With transition-state theory on HSE06-D3(BJ)//r2SCAN+rVV10, we obtain for the ligand transfer F* + Si(CH3)4 → CH3* + SiF(CH3)3, which hands CH3 to a top Zr atom (originally bonded to 6 F) on a-ZrF4 (in-plane supercell area: 1.39 nm2) (remark: r2SCAN+rVV10 missed its lab check on barriers; one site of one small amorphous model) a log10 of the rate constant of crossing the barrier in s⁻¹ (from the adsorbed state, 150 °C) of -8.7, a log10 of the rate constant of crossing the barrier in s⁻¹ (from the adsorbed state, 250 °C) of -4.8 and a log10 of the rate constant of crossing the barrier in s⁻¹ (from the adsorbed state, 350 °C) of -2.2. With transition-state theory on HSE06-D3(BJ)//r2SCAN+rVV10, we obtain for the etch step (*O)2Si(OH)2 + H2O(g) + H2O(g) → (*O)Si(OH)3 + *OH + H2O(g) (H2O breaking the Si-O back bond, with a second H2O as the proton's relay; once the site has reacted with 1 H2O) on amorphous SiO2 surface with 1.4 free OH/nm² (Si site with initial Si-O bond lengths of 1.61, 1.63, 1.63 and 1.64 Å, cleavage of the 1.61 Å bond, 1.45 nm² surface cell) (remark: r2SCAN+rVV10 missed its lab check on barriers; a higher saddle may lie on the way; one patch of a glass that a learned potential made; one site of one small amorphous model; the barrier may be largely the molecule's release from another site; the saddle may be that of another motion; the surface is metastable, as it has a lower form) a log10 of the rate constant of crossing the barrier in s⁻¹ (from the adsorbed state, 25 °C) of -29.6, a log10 of the rate constant of crossing the barrier in s⁻¹ (from the adsorbed state, 250 °C) of -11.1 and a log10 of the rate constant of crossing the barrier in s⁻¹ (from the adsorbed state, 600 °C) of -1.3. With transition-state theory on rev-vdW-DF2//r2SCAN+rVV10, we obtain for the reaction Si-H* + Si2Cl6 → Si-Si(SiCl3)Cl2* + HCl (ligand exchange on a hydrogen-ended surface; SiCl3 = trichlorosilyl) on Si(110) slab whose topmost Si atoms each carry one H (computational cell spanning 1.25 nm^2) (remark: not checked against measurements) a log10 of the rate constant of crossing the barrier in s⁻¹ (from the adsorbed state, 300 °C) of -7.1 and a log10 of the rate constant of crossing the barrier in s⁻¹ (from the adsorbed state, 400 °C) of -4.1. Calculations on the etch step (*N)SiF3 + HF(g) + NH3(g) → *NH + NH3(g) + SiF4(g) (HF breaking the last Si-N back bond, with NH3 as the proton's relay; once the site has reacted with 2 HF; the site also has a dative bond to *NH2) on (10-10) surface of β-Si3N4 terminated by NH2 (4.5 nm⁻²) and NH (4.5 nm⁻²) (lateral cell size: 1.32 nm²) with transition-state theory on RPBE//r2SCAN+rVV10 (remark: r2SCAN+rVV10 missed its lab check on barriers) yield a log10 of the rate constant of crossing the barrier in s⁻¹ (from the adsorbed state, 25 °C) of -5.0, a log10 of the rate constant of crossing the barrier in s⁻¹ (from the adsorbed state, 250 °C) of 2.2 and a log10 of the rate constant of crossing the barrier in s⁻¹ (from the adsorbed state, 600 °C) of 6.1. Calculations on the reaction H* + H* → H2(g) (recombinative desorption) at neighbouring atoms of two dimers in one row (Ge-H and Ge-H) on otherwise bare Ge(001)-2×1 with one Ga atom paired with the first atom in its dimer (2.56 nm² simulation cell) with transition-state theory on rev-vdW-DF2//r2SCAN+rVV10 (remark: r2SCAN+rVV10 missed its lab check on barriers) yield a log10 of the rate constant of crossing the barrier in s⁻¹ (300 °C) of 2.6, a log10 of the rate constant of crossing the barrier in s⁻¹ (400 °C) of 4.2 and a log10 of the rate constant of crossing the barrier in s⁻¹ (500 °C) of 5.4. Calculations on the reaction O-H* + TiCl4 → O-TiCl3* + HCl (first ligand exchange) on GaAs(110) with full OH coverage of the surface Ga sites and full H coverage of the surface As sites (one per site) (1.35 nm² simulation cell) with transition-state theory on HSE06-D3(BJ)//r2SCAN+rVV10 (remark: r2SCAN+rVV10 missed its lab check on barriers; a lower path may exist) yield a log10 of the rate constant of crossing the barrier in s⁻¹ (from the adsorbed state, 100 °C) of 6.2, a log10 of the rate constant of crossing the barrier in s⁻¹ (from the adsorbed state, 200 °C) of 7.6, a log10 of the rate constant of crossing the barrier in s⁻¹ (from the adsorbed state, 300 °C) of 8.6 and a log10 of the rate constant of crossing the barrier in s⁻¹ (from the adsorbed state, 400 °C) of 9.3. Calculations on the reaction O-H* + AlMe2(OiPr) → O-AlMe(OiPr)* + CH4 (first ligand exchange) on hydroxylated m-ZrO2(-111) (4.5 bridging OH nm⁻²) (computational cell spanning 1.33 nm^2) with transition-state theory on r2SCAN+rVV10 (remark: this method missed its lab check on barriers) yield a log10 of the rate constant of crossing the barrier in s⁻¹ (from the adsorbed state, 100 °C) of 5.7, a log10 of the rate constant of crossing the barrier in s⁻¹ (from the adsorbed state, 200 °C) of 7.3, a log10 of the rate constant of crossing the barrier in s⁻¹ (from the adsorbed state, 300 °C) of 8.3 and a log10 of the rate constant of crossing the barrier in s⁻¹ (from the adsorbed state, 400 °C) of 9.1. Calculations on the ligand transfer F* + Ga(CH3)3 → CH3* + GaF(CH3)2, which hands CH3 to a top Al atom (originally bonded to 4 F and 2 O) on a-AlOF (in-plane supercell area: 1.39 nm2) with transition-state theory on r2SCAN+rVV10 (remark: this method missed its lab check on barriers; a higher saddle may lie on the way; a lower path may exist; one site of one small amorphous model; the barrier may be largely the molecule's release from another site; the products lie above the transition state; the starting site has a lower form) yield a log10 of the rate constant of crossing the barrier in s⁻¹ (from the adsorbed state, 150 °C) of 1.3, a log10 of the rate constant of crossing the barrier in s⁻¹ (from the adsorbed state, 250 °C) of 3.3 and a log10 of the rate constant of crossing the barrier in s⁻¹ (from the adsorbed state, 350 °C) of 4.7. With transition-state theory on HSE06-D3(BJ)//r2SCAN+rVV10, we obtain for the reaction O-H* + AlEt3 → O-AlEt2* + C2H6 (first ligand exchange) on a-InGaZnO4 (6.9 OH/nm²) (computational cell spanning 1.16 nm^2) (remark: r2SCAN+rVV10 missed its lab check on barriers; one patch of a glass that a learned potential made) a log10 of the rate constant of crossing the barrier in s⁻¹ (from the adsorbed state, 100 °C) of 7.4, a log10 of the rate constant of crossing the barrier in s⁻¹ (from the adsorbed state, 200 °C) of 8.5, a log10 of the rate constant of crossing the barrier in s⁻¹ (from the adsorbed state, 300 °C) of 9.2 and a log10 of the rate constant of crossing the barrier in s⁻¹ (from the adsorbed state, 400 °C) of 9.7. Calculations on the reaction OH* + tBuOH → OtBu* + H2O (surface group's replacement) on hydroxylated β-Ga2O3(010) with 5.8 terminal and 5.8 bridging OH/nm² (1.37 nm² simulation cell) with transition-state theory on HSE06-D3(BJ)//r2SCAN+rVV10 (remark: not checked against measurements; the barrier may be largely the molecule's release from another site; the products lie above the transition state) yield a log10 of the rate constant of crossing the barrier in s⁻¹ (from the adsorbed state, 100 °C) of 2.5, a log10 of the rate constant of crossing the barrier in s⁻¹ (from the adsorbed state, 200 °C) of 4.7, a log10 of the rate constant of crossing the barrier in s⁻¹ (from the adsorbed state, 300 °C) of 6.0 and a log10 of the rate constant of crossing the barrier in s⁻¹ (from the adsorbed state, 400 °C) of 7.0. Calculations on the reaction O-H* + O-Ta(OH)4* → (O)2Ta(OH)3* + H2O (condensation; following O-H* + TaCl5 → O-TaCl4* + HCl and then O-TaCl4* + H2O → O-TaCl3(OH)* + HCl and then O-TaCl3(OH)* + H2O → O-TaCl2(OH)2* + HCl and then O-TaCl2(OH)2* + H2O → O-TaCl(OH)3* + HCl and then O-TaCl(OH)3* + H2O → O-Ta(OH)4* + HCl; the grafted Ta is bonded to one O and two OH of the surface) on α-Al2O3(0001) bearing 15.3 bridging OH per nm² (hydroxylated) (computational cell spanning 1.37 nm^2) with transition-state theory on r2SCAN+rVV10 (remark: not checked against measurements; the products lie above the transition state) yield a log10 of the rate constant of crossing the barrier in s⁻¹ (100 °C) of 7.2, a log10 of the rate constant of crossing the barrier in s⁻¹ (200 °C) of 8.4, a log10 of the rate constant of crossing the barrier in s⁻¹ (300 °C) of 9.1 and a log10 of the rate constant of crossing the barrier in s⁻¹ (400 °C) of 9.7. With transition-state theory on HSE06-D3(BJ)//r2SCAN+rVV10, we obtain for the reaction N2H4(g) → NH2* + NH2* (dissociative adsorption; NH2 goes to the Al adatom and NH2 to the Al rest atom) at an adatom and the nearest rest atom (bare Al and bare Al) on clean AlN(0001) surface with aluminum adatoms in a (2×2) arrangement (1.00 nm² simulation cell) (remark: r2SCAN+rVV10 missed its lab check on barriers; an electron probably moves on adsorption; the surface has already gained unpaired spins) a log10 of the rate constant of crossing the barrier in s⁻¹ (from the adsorbed state, 1100 °C) of 10.5, a log10 of the rate constant of crossing the barrier in s⁻¹ (from the adsorbed state, 1350 °C) of 11.0 and a log10 of the rate constant of crossing the barrier in s⁻¹ (from the adsorbed state, 1600 °C) of 11.3. With transition-state theory on HSE06-D3(BJ)//r2SCAN+rVV10, we obtain for the reaction Si2H5* → SiH2* + SiH3* (decomposition of an adsorbed fragment; the group's SiH3 moves to a surface Ge atom that is three or more bonds from its site, and its Si atom bonds to a surface Ge atom that is two bonds from its site) at the two atoms of one dimer (Ge-Si2H5 and Ge-H) on Ge-terminated Si(001)-(2×1), clean apart from the reaction site, with Ge as the top atomic layer (2.36 nm² simulation cell) (remark: r2SCAN+rVV10 missed its lab check on barriers; a lower path may exist; a state with two lone dangling bonds may have a lower, spin-polarized form; the reference surface relaxed to a lower form) a log10 of the rate constant of crossing the barrier in s⁻¹ (400 °C) of -5.4, a log10 of the rate constant of crossing the barrier in s⁻¹ (600 °C) of -1.3 and a log10 of the rate constant of crossing the barrier in s⁻¹ (800 °C) of 1.3. Calculations on the etch step *Zn + *OH + HF(g) → *Zn-F + H2O(g) (HF turning OH into H2O) on hydroxylated wurtzite ZnO(10-10), with 3.0 terminal OH, 3.0 bridging OH and 3.0 H2O per nm² (lateral cell size: 1.34 nm²) with transition-state theory on rev-vdW-DF2//r2SCAN+rVV10 (remark: not checked against measurements; the products lie above the transition state) yield a log10 of the rate constant of crossing the barrier in s⁻¹ (from the adsorbed state, 25 °C) of 9.2, a log10 of the rate constant of crossing the barrier in s⁻¹ (from the adsorbed state, 250 °C) of 10.7 and a log10 of the rate constant of crossing the barrier in s⁻¹ (from the adsorbed state, 600 °C) of 11.4. With transition-state theory on HSE06-D3(BJ)//r2SCAN+rVV10, we obtain for the ligand transfer F* + BCl3 → Cl* + BFCl2, which hands Cl to a top Al atom (originally bonded to 5 F) on α-AlF3(11-20) (1.39 nm² cell) (remark: r2SCAN+rVV10 missed its lab check on barriers; a lower path may exist; the products lie above the transition state) a log10 of the rate constant of crossing the barrier in s⁻¹ (from the adsorbed state, 150 °C) of 9.5, a log10 of the rate constant of crossing the barrier in s⁻¹ (from the adsorbed state, 250 °C) of 10.3 and a log10 of the rate constant of crossing the barrier in s⁻¹ (from the adsorbed state, 350 °C) of 10.9. Calculations on the reaction N-TaCl4* + H → N-TaCl3* + HCl (ligand's removal by a hydrogen atom; following N-H* + TaCl5 → N-TaCl4* + HCl; the grafted Ta is bonded to one N of the surface) on θ-TaN(0001), with a full layer of NH in the places of the next N (0.89 nm² cell) with transition-state theory on r2SCAN+rVV10 (remark: not checked against measurements) yield a log10 of the rate constant of crossing the barrier in s⁻¹ (from the adsorbed state, 100 °C) of 10.0. With transition-state theory on HSE06-D3(BJ)//r2SCAN+rVV10, we obtain for the reaction CH3* + H* → CH4(g) (recombinative desorption) at two neighbouring top atoms (Ga-CH3 and Ga-H) on otherwise hydrogen-covered Al0.5Ga0.5N(0001) surface (3/4-monolayer H on the top-layer atoms, 1.02 nm² in-plane cell) (remark: r2SCAN+rVV10 missed its lab check on barriers; one random arrangement of the alloy) a log10 of the rate constant of crossing the barrier in s⁻¹ (700 °C) of 0.2, a log10 of the rate constant of crossing the barrier in s⁻¹ (900 °C) of 2.4 and a log10 of the rate constant of crossing the barrier in s⁻¹ (1100 °C) of 4.0. Calculations on the reaction Sb (adatom) + P (top layer) → Sb (top layer) + P (adatom) (an adatom's exchange into the top layer) on clean InP(110) surface (1.47 nm² simulation cell) with transition-state theory on rev-vdW-DF2//r2SCAN+rVV10 (remark: not checked against measurements) yield a log10 of the rate constant of crossing the barrier in s⁻¹ (400 °C) of 6.4, a log10 of the rate constant of crossing the barrier in s⁻¹ (550 °C) of 7.6 and a log10 of the rate constant of crossing the barrier in s⁻¹ (700 °C) of 8.4. Calculations on the reaction InMe3 → InMe2* + Me* (dissociative adsorption) on clean TiO2(110) surface of rutile (1.15 nm² simulation cell) with transition-state theory on HSE06-D3(BJ)//r2SCAN+rVV10 (remark: r2SCAN+rVV10 missed its lab check on barriers; sensitive to the slab's thickness) yield a log10 of the rate constant of crossing the barrier in s⁻¹ (from the adsorbed state, 100 °C) of 11.1, a log10 of the rate constant of crossing the barrier in s⁻¹ (from the adsorbed state, 200 °C) of 11.4, a log10 of the rate constant of crossing the barrier in s⁻¹ (from the adsorbed state, 300 °C) of 11.7 and a log10 of the rate constant of crossing the barrier in s⁻¹ (from the adsorbed state, 400 °C) of 11.8. With transition-state theory on rev-vdW-DF2//r2SCAN+rVV10, we obtain for the reaction Si2H5* → SiH2* + SiH3* (decomposition of an adsorbed fragment; the group's SiH3 moves to a surface Ge atom that is bonded to its site, and its Si atom bonds to a surface Ge atom that is bonded to its site) at neighbouring atoms of two dimers in one row (Ge-Si2H5 and Ge-H) on Ge(001) 2×1 surface without co-adsorbates (2.56 nm² simulation cell) (remark: r2SCAN+rVV10 missed its lab check on barriers; a state with two lone dangling bonds may have a lower, spin-polarized form) a log10 of the rate constant of crossing the barrier in s⁻¹ (300 °C) of 8.2, a log10 of the rate constant of crossing the barrier in s⁻¹ (400 °C) of 8.9 and a log10 of the rate constant of crossing the barrier in s⁻¹ (500 °C) of 9.4. Calculations on the reaction CH3* + H* → CH4(g) (recombinative desorption) at facing atoms of two dimer rows (Ge-CH3 and Sn-H) on otherwise H-covered Ge(001)-2×1 (2.56 nm² cell) with transition-state theory on HSE06-D3(BJ)//r2SCAN+rVV10 with a ωB97M-V cluster correction (remark: r2SCAN+rVV10 missed its lab check on barriers) yield a log10 of the rate constant of crossing the barrier in s⁻¹ (300 °C) of -10.4, a log10 of the rate constant of crossing the barrier in s⁻¹ (400 °C) of -6.9 and a log10 of the rate constant of crossing the barrier in s⁻¹ (500 °C) of -4.3. Calculations on the etch step O2(g) → O (on 1 Mo and 1 S) + O (on 3 Mo) (O2 breaking its O-O bond) on MoS2 monolayer in which one upper S atom in 16 is vacant (lateral cell size: 1.40 nm²) with transition-state theory on HSE06-D3(BJ)//r2SCAN+rVV10 (remark: not checked against measurements; a lower path may exist; a spin crossing wasn't calculated) yield a log10 of the rate constant of crossing the barrier in s⁻¹ (from the adsorbed state, 25 °C) of -9.5, a log10 of the rate constant of crossing the barrier in s⁻¹ (from the adsorbed state, 250 °C) of 0.4 and a log10 of the rate constant of crossing the barrier in s⁻¹ (from the adsorbed state, 600 °C) of 5.6. Calculations on the reaction O-H* + InMe2(OiPr) → O-InMe(OiPr)* + CH4 (first ligand exchange) on hydroxylated bixbyite In2O3(111) (3.4 bridging OH nm⁻²) (1.78 nm² simulation cell) with transition-state theory on rev-vdW-DF2//r2SCAN+rVV10 (remark: r2SCAN+rVV10 missed its lab check on barriers) yield a log10 of the rate constant of crossing the barrier in s⁻¹ (from the adsorbed state, 100 °C) of -3.9, a log10 of the rate constant of crossing the barrier in s⁻¹ (from the adsorbed state, 200 °C) of -0.3, a log10 of the rate constant of crossing the barrier in s⁻¹ (from the adsorbed state, 300 °C) of 2.1 and a log10 of the rate constant of crossing the barrier in s⁻¹ (from the adsorbed state, 400 °C) of 3.8. With transition-state theory on r2SCAN+rVV10, we obtain for the ligand transfer F* + AlCl(CH3)2 → CH3* + AlFCl(CH3), which hands CH3 to the added Ga atom (originally bonded to 6 F) on GaF3(01-12) plus one GaF3 unit (in-plane supercell area: 2.01 nm2) (remark: this method missed its lab check on barriers; a higher saddle may lie on the way; a lower path may exist; the barrier may be largely the molecule's release from another site) a log10 of the rate constant of crossing the barrier in s⁻¹ (from the adsorbed state, 150 °C) of -8.0, a log10 of the rate constant of crossing the barrier in s⁻¹ (from the adsorbed state, 250 °C) of -4.1 and a log10 of the rate constant of crossing the barrier in s⁻¹ (from the adsorbed state, 350 °C) of -1.4. With transition-state theory on rev-vdW-DF2//r2SCAN+rVV10, we obtain for the reaction AsHC(CH3)3* → AsH* + H* + CH2C(CH3)2(g) (β-hydride elimination; the group's β H atom goes to a surface P atom that is bonded to its site) at two bonded surface atoms (Ga-AsHC(CH3)3 and P-H) on otherwise adsorbate-free GaP(110) surface (1.25 nm² simulation cell) (remark: not checked against measurements; a lower path may exist) a log10 of the rate constant of crossing the barrier in s⁻¹ (400 °C) of -1.9, a log10 of the rate constant of crossing the barrier in s⁻¹ (550 °C) of 1.2 and a log10 of the rate constant of crossing the barrier in s⁻¹ (700 °C) of 3.3. Calculations on the reaction GaCl3(g) → GaCl2* + Cl* (dissociative adsorption; GaCl2 goes to the In atom and Cl to the N atom) at two top atoms that face each other across a trough (bare In and bare N) on clean InN(10-10) surface (1.61 nm² simulation cell) with transition-state theory on RPBE//r2SCAN+rVV10 (remark: r2SCAN+rVV10 missed its lab check on barriers; a carrier lies partly on the slab's underside) yield a log10 of the rate constant of crossing the barrier in s⁻¹ (from the adsorbed state, 400 °C) of -1.5, a log10 of the rate constant of crossing the barrier in s⁻¹ (from the adsorbed state, 550 °C) of 1.3 and a log10 of the rate constant of crossing the barrier in s⁻¹ (from the adsorbed state, 700 °C) of 3.1. Calculations on the reaction B(C2H5)3(g) + NH2* → NH(B(C2H5)2)* + C2H6(g) (exchange with a surface group; the two bonds swap partners) at a surface Ga atom on otherwise H-covered GaN(0001) (H on three top atoms in four, a neighbouring Ga bears H, 1.05 nm² cell) with transition-state theory on HSE06-D3(BJ)//r2SCAN+rVV10 (remark: not checked against measurements; the surface rearranged as it relaxed) yield a log10 of the rate constant of crossing the barrier in s⁻¹ (from an intermediate, 700 °C) of 5.6, a log10 of the rate constant of crossing the barrier in s⁻¹ (from an intermediate, 900 °C) of 7.1 and a log10 of the rate constant of crossing the barrier in s⁻¹ (from an intermediate, 1100 °C) of 8.1. With transition-state theory on r2SCAN+rVV10, we obtain for the reaction Ga(C2H5)3(g) → Ga(C2H5)2* + C2H5* (dissociative adsorption; Ga(C2H5)2 goes to the As atom and C2H5 to the Al atom) at two bonded surface atoms (bare Al and bare As) on clean AlAs(110) (1.36 nm² cell) (remark: this method missed its lab check on barriers; a lower path may exist) a log10 of the rate constant of crossing the barrier in s⁻¹ (from the adsorbed state, 400 °C) of 10.7, a log10 of the rate constant of crossing the barrier in s⁻¹ (from the adsorbed state, 550 °C) of 11.1 and a log10 of the rate constant of crossing the barrier in s⁻¹ (from the adsorbed state, 700 °C) of 11.3. With transition-state theory on rev-vdW-DF2//r2SCAN+rVV10, we obtain for the reaction SiH2Cl2(g) → SiH2Cl* + Cl* (dissociative adsorption) at the two atoms of one dimer (bare Si and bare Si) on H-precovered Si(001)-(2×1), reaction site excepted, with one P atom in the subsurface directly under the site (2.36 nm² simulation cell) (remark: r2SCAN+rVV10 missed its lab check on barriers; a lower path may exist) a log10 of the rate constant of crossing the barrier in s⁻¹ (from the adsorbed state, 1000 °C) of 10.7. With transition-state theory on rev-vdW-DF2//r2SCAN+rVV10, we obtain for the ligand transfer Cl* + H(Me2amd) → Me2amd* + HCl (Me2amd = N,N'-dimethylacetamidinate), which hands Me2amd to the added Co atom (originally bonded to 4 Cl) on CoCl2(10-14) plus one CoCl2 unit (in-plane supercell area: 1.49 nm2) (remark: r2SCAN+rVV10 missed its lab check on barriers) a log10 of the rate constant of crossing the barrier in s⁻¹ (from the adsorbed state, 150 °C) of -2.7, a log10 of the rate constant of crossing the barrier in s⁻¹ (from the adsorbed state, 250 °C) of 0.6 and a log10 of the rate constant of crossing the barrier in s⁻¹ (from the adsorbed state, 350 °C) of 2.8. With transition-state theory on RPBE//r2SCAN+rVV10, we obtain for the etch step *Ni + *I → NiI(g) (the Ni is an adatom, and takes I from the terrace) on Ni(111) with 1.2 I/nm² on the terrace (in-plane supercell area: 0.83 nm2) (remark: not checked against measurements; the products lie above the transition state) a log10 of the rate constant of crossing the barrier in s⁻¹ (25 °C) of 10.5, a log10 of the rate constant of crossing the barrier in s⁻¹ (250 °C) of 11.4 and a log10 of the rate constant of crossing the barrier in s⁻¹ (600 °C) of 11.8. With transition-state theory on RPBE//r2SCAN+rVV10, we obtain for the etch step *WO + *F → WOF(g) (the W is an adatom, and takes F from the terrace) on W(110) with 0.9 F per nm² on its terrace (1.13 nm² cell) (remark: not checked against measurements; a higher saddle may lie on the way; the products lie above the transition state; the saddle may be that of another motion) a log10 of the rate constant of crossing the barrier in s⁻¹ (25 °C) of 10.5, a log10 of the rate constant of crossing the barrier in s⁻¹ (250 °C) of 11.4 and a log10 of the rate constant of crossing the barrier in s⁻¹ (600 °C) of 12.0.